With r2SCAN+rVV10, we obtain for Cl$_6$NbRb$_2$ (I4/mmm, No. 139) a Rb-site V$_{zz}$ of -0.83 ×10²¹ V/m², an asymmetry parameter of the electric field gradient at Rb of 0.00, a Rb quadrupolar coupling constant C$_Q$ (absolute value) of 2.66 MHz, a highest NQR transition frequency for Rb of 1.33 MHz, a Nb-site V$_{zz}$ of 11.4 ×10²¹ V/m² and an asymmetry parameter of the electric field gradient at Nb of 0.00.

Calculations on BaFGeIn (P4/nmm, No. 129) with r2SCAN+rVV10 yield a theoretical band-gap energy of 0.00 eV.

Calculations on Cr$_2$Ir$_2$Ni (C2/m, No. 12) with r2SCAN + spin-orbit coupling yield a MAE per unit volume of 8.06 MJ/m³ and a MCA energy of 1.6 meV per magnetic atom.

With r2SCAN+rVV10, we obtain for KTlAs2 (Pm) a Fermi-level density of states g(E$_F$) in the presence of SOC of 0.10 per eV per atom.

With r²SCAN, we obtain for Pd$_2$Sc$_3$ (P4/mmm, No. 123) an elastic constant C$_{11}$ of 150 GPa, an elastic constant C$_{12}$ of 71.5 GPa, an elastic constant C$_{13}$ of 69.5 GPa, an elastic constant C$_{33}$ of 139 GPa, an elastic constant C$_{44}$ of 44.8 GPa and an elastic constant C$_{66}$ of 37.7 GPa.

Calculations on CoPdRh$_2$ (R3m, No. 160) with r²SCAN yield a Co 3d orbital occupancy per atom of 7.6, a centroid of the occupied Co 3d PDOS (E$_F$ = 0) of -2.87 eV, a Rh 4d orbital occupancy per atom of 8.2, a centroid of the occupied Rh 4d PDOS (E$_F$ = 0) of -2.81 eV, a Pd 4d orbital occupancy per atom of 9.3 and a centroid of the occupied Pd 4d PDOS (E$_F$ = 0) of -2.92 eV.

Calculations on Ge$_2$YZn$_2$ (Cmcm, No. 63) with r²SCAN yield an Y-site V$_{zz}$ of 1.72 ×10²¹ V/m² and an asymmetry parameter of the electric field gradient at Y of 0.02.

With r²SCAN, we obtain for CuF$_6$MgRb$_2$ (P4/mmm, No. 123) a theoretical band-gap energy of 0.00 eV.